- B7N8Sb in P-6m2, using the AlB7N8 cell parameters: DFT-PBE average DOS within approximately ±0.4 eV of the Fermi level 0.059 states/eV per atom
- Co3P4Rh3Sc in Pm: DFT (LDA) average DOS within approximately ±0.4 eV of the Fermi level 0.588 states/eV per atom
- HfN2Zr in P-6m2, uniaxial strain ε = -3% along [0001]: DFT (r2SCAN) average DOS within approximately ±0.4 eV of the Fermi level 0.216 states/eV per atom, strain energy 18.65 meV atom⁻¹, uniaxial stress (tension positive) -16.84 GPa
- C2Ge4PbSi5 in Pm, using the SnSi5C2Ge4 cell parameters: DFT-PBEsol (remark: doubtful) average DOS within approximately ±0.4 eV of the Fermi level 0.230 states/eV per atom
- WHfS2Se2 in Pm: PBE+D3(BJ) average DOS within approximately ±0.4 eV of the Fermi level 0.514 states/eV per atom
- WCo3 in Pmmm, no spin: DFT-PBEsol average DOS within approximately ±0.4 eV of the Fermi level 1.426 states/eV per atom, total energy with respect to the ferromagnetically initialised solution 34.33 meV per Co atom
- CHf3N2 in P21/m, +2% equibiaxial strain in (001): BLYP average DOS within approximately ±0.4 eV of the Fermi level 0.261 states/eV per atom
- NiPd4Si8Ti3 in Pm, uniaxial ε_[100] = -1.5%, ε⊥ = 0: DFT-PBE average DOS within approximately ±0.4 eV of the Fermi level 0.426 states/eV per atom, strain energy 2.765 meV atom⁻¹, uniaxial stress (tension positive) -3.929 GPa
- VMoGe4 in P21/m, -3% uniaxial strain along [100], other dimensions held: optB86b-vdW average DOS within approximately ±0.4 eV of the Fermi level 0.430 states/eV per atom
- PbVGe2 in P3m1, on the lattice of PbSiGe2: DFT (r2SCAN) (remark: doubtful) average DOS within approximately ±0.4 eV of the Fermi level 0.562 states/eV per atom, electron spin polarization in an energy window around EF 17.37 %, largest on-site spin moment 1.591 μB
- As8GaSb7 in Pm, using the In7GaAs8 cell parameters: PBE+D4 average DOS within approximately ±0.4 eV of the Fermi level 0.372 states/eV per atom
- B4CoFe3 in C2221: r2SCAN+rVV10 average DOS within approximately ±0.4 eV of the Fermi level 0.509 states/eV per atom, electron spin polarization in an energy window around EF -46.48 %, largest on-site spin moment 1.764 μB
- BeAu4S6 in R-3m: RPBE+D3 average DOS within approximately ±0.4 eV of the Fermi level 0.319 states/eV per atom
- CuAl2Se4 in Fd-3m, on the lattice of CuCr2Se4: DFT-PBE (remark: doubtful) average DOS within approximately ±0.4 eV of the Fermi level 0.449 states/eV per atom
- NTi in I4/mmm, at 10 GPa: DFT-PBE average DOS within approximately ±0.4 eV of the Fermi level 0.386 states/eV per atom
- C3Ta2V in C2/c, shear strain of +2.25% between the [100] and [010] directions: DFT-PBEsol average DOS within approximately ±0.4 eV of the Fermi level 0.436 states/eV per atom, strain energy 3.309 meV atom⁻¹, shear stress component 4.584 GPa
- NbO8Si2Zr in I-4m2, +1.5% equibiaxial strain in (110): DFT-PBE average DOS within approximately ±0.4 eV of the Fermi level 0.249 states/eV per atom
- Re2S7SeSn2 in P3m1, biaxially strained by +2% in the (0001) plane, cell otherwise fixed: vdW-DF-C09 average DOS within approximately ±0.4 eV of the Fermi level 0.323 states/eV per atom
- N6Nb3Ta2Zr in Cm, uniaxial strain ε = -1.5% along [001]: DFT-PBEsol average DOS within approximately ±0.4 eV of the Fermi level 0.272 states/eV per atom, strain energy 3.857 meV atom⁻¹, uniaxial stress (tension positive) -7.873 GPa
- Cu3Se2Te in P3m1: DFT-PBE average DOS within approximately ±0.4 eV of the Fermi level 0.357 states/eV per atom
- Ag2CsF6Rb in I422: WC average DOS within approximately ±0.4 eV of the Fermi level 0.254 states/eV per atom
- NbS2, freestanding sheet: DFT-PBEsol average DOS within approximately ±0.4 eV of the Fermi level 0.490 states/eV per atom, max. Γ phonon freq. (computed cell) 405.3 1/cm
- Ag3In8Ni in C2, uniaxial strain ε = +1% along [001]: DFT-PBE (remark: doubtful) average DOS within approximately ±0.4 eV of the Fermi level 0.379 states/eV per atom
- Cu4SnSiO8 in P2/m, +3% biaxial strain in the (001) plane, other dimensions held: DFT (r2SCAN) (remark: doubtful: the average over energy may be far from the value at the Fermi level itself, and can even change the other way) average DOS within approximately ±0.4 eV of the Fermi level 0.516 states/eV per atom
- HfV2TiSi8 in Cm, +1% biaxial strain in the (001) plane: PW91 average DOS within approximately ±0.4 eV of the Fermi level 0.483 states/eV per atom
- HfNbO8Ta2 in Imm2, uniaxial strain ε = -2% along [010]: rev-vdW-DF2 average DOS within approximately ±0.4 eV of the Fermi level 0.363 states/eV per atom
- Hf3N6Nb2Zr in P3m1, +2.4% equibiaxial strain in (0001): LAK average DOS within approximately ±0.4 eV of the Fermi level 0.383 states/eV per atom
- Co3NiSi8 in I4/mmm, +1.5% equibiaxial strain in (001): DFT-PBEsol average DOS within approximately ±0.4 eV of the Fermi level 0.268 states/eV per atom, strain energy 3.792 meV atom⁻¹, average in-plane stress (tensile positive) 3.395 GPa
- Co2ZnSn in P4/mmm, spins ferromagnetic: DFT-PBE average DOS within approximately ±0.4 eV of the Fermi level 0.722 states/eV per atom, electron spin polarization in an energy window around EF -0.46 %, largest on-site spin moment 0.317 μB
- O2PdSr in P4/mmm: DFT (LDA) (remark: doubtful) average DOS within approximately ±0.4 eV of the Fermi level 0.436 states/eV per atom
- Se5Ta2Te3W2 in P3m1, +1.5% equibiaxial strain in (0001): DFT (LDA) (remark: doubtful: the average over energy may be far from the value at the Fermi level itself, and can even change the other way) average DOS within approximately ±0.4 eV of the Fermi level 0.377 states/eV per atom
- spinel CrCuS4Ti in Imma, -0.5% equibiaxial strain in (100): DFT (r2SCAN) average DOS within approximately ±0.4 eV of the Fermi level 0.154 states/eV per atom, electron spin polarization in an energy window around EF 20.58 %, largest on-site spin moment 2.966 μB, strain energy 0.586 meV atom⁻¹, average in-plane stress (tensile positive) -0.922 GPa